Computed values

Ga2MgSiN4 [I-42m] by hybrid DFT (HSE06) -> calculated direct gap Eg^dir 4.41 eV, calculated SOC-corrected band gap 4.22 eV
HgAg2GeSeS3 [Cm] by HSEsol -> calculated direct gap Eg^dir 1.00 eV, calculated density 5.96 g/cm^3, energy above the lowest-energy combination of other phases 11 meV atom⁻¹
ScBiO4 [P2/c] by r2SCANh -> calculated direct gap Eg^dir 2.55 eV, calculated SOC-corrected band gap 2.55 eV, calculated density 7.05 g/cm^3, energy above the lowest-energy combination of other phases 28 meV atom⁻¹
SnFe10Ba3O20 [C2/m] by r2SCAN+U -> calculated direct gap Eg^dir 2.77 eV
BiGdSe3 [Pnma] by hybrid DFT (HSE06) -> calculated direct gap Eg^dir 1.95 eV
Zr4O5N2 [I4cm] by hybrid DFT (HSE06) -> calculated direct gap Eg^dir 3.75 eV, calculated SOC-corrected band gap 3.60 eV
SnZnAg2SeS3 [Cm] by hybrid DFT (HSE06) -> calculated direct gap Eg^dir 1.12 eV, calculated SOC-corrected band gap 1.11 eV
MnLu8Ge3O20 [P1] by hybrid DFT (HSE06) -> calculated direct gap Eg^dir 2.95 eV
TiGdNaO4 [Pbcm] by hybrid DFT (HSE06) -> calculated direct gap Eg^dir 4.23 eV
CuCdGaS3 [Cm] by hybrid DFT (HSE06) -> calculated direct gap Eg^dir 1.42 eV
SnBeCu2Te4 [I-4] by HSEsol -> calculated direct gap Eg^dir 1.09 eV, calculated density 6.04 g/cm^3, energy above the lowest-energy combination of other phases -6 meV atom⁻¹
Ca3SnTe4 [P4/mmm] by hybrid DFT (HSE06) -> calculated direct gap Eg^dir 1.00 eV, calculated SOC-corrected band gap 0.87 eV
V2TiBaO8 [P-3m1] by hybrid DFT (HSE06) -> calculated direct gap Eg^dir 3.76 eV
FeB2O4 [P-1] by r2SCAN+U -> calculated direct gap Eg^dir 3.33 eV
MgAg2SiS4 [I-42m] by hybrid DFT (HSE06) -> calculated direct gap Eg^dir 2.73 eV, calculated density 3.76 g/cm^3, energy above the lowest-energy combination of other phases 14 meV atom⁻¹
BiCa2 [I4/mmm] by DFT (r2SCAN) -> calculated direct gap Eg^dir 0.30 eV, calculated SOC-corrected band gap 0.15 eV